DFT results

Task: estimate the MACE-MPA-0 (machine-learned potential) result for Y<sub>2</sub>ScInN<sub>4</sub> (I-4m2, no. 119).
Answer: frequency of the lowest Γ-point optical mode (negative values denote imaginary frequencies) -49.34 1/cm

Q: What does PBE give for HfWTe8 (P422)?
A: The frequency of the lowest Γ-point optical mode (negative values denote imaginary frequencies) is 48.84 1/cm.

Q: What does MACE-MPA-0 (machine-learned potential) give for Al4PAs2Sb (R3m)?
A: The frequency of the lowest Γ-point optical mode (negative values denote imaginary frequencies) is 52.43 1/cm.

Q: What does MACE-MPA-0 (machine-learned potential) give for La2Ni2Ga3Al (Cmmm)?
A: The frequency of the lowest Γ-point optical mode (negative values denote imaginary frequencies) is 64.33 1/cm.

Task: estimate the PET-OMat-S (machine-learned potential) result for Ni<sub>2</sub>CuSn (Ama2, no. 40).
Answer: frequency of the lowest Γ-point optical mode (negative values denote imaginary frequencies) 79.67 1/cm

Task: estimate the PET-OMAD-S+D3(BJ) (machine-learned potential) result for InGaAlN<sub>3</sub> (P2<sub>1</sub>, no. 4).
Answer: frequency of the lowest Γ-point optical mode (negative values denote imaginary frequencies) 117.1 1/cm

Q: What does SevenNet-0 (machine-learned potential) give for ordered NiGe<sub>0.5</sub>Si<sub>0.5</sub> (Pmc2<sub>1</sub>, no. 26)?
A: The frequency of the lowest Γ-point optical mode (negative values denote imaginary frequencies) is 89.59 1/cm.

Q: What does MACE-MPA-0+D3(BJ) (machine-learned potential) give for ordered InP<sub>0.4</sub>As<sub>0.6</sub> (R3m, no. 160)?
A: The frequency of the lowest Γ-point optical mode (negative values denote imaginary frequencies) is 31.09 1/cm.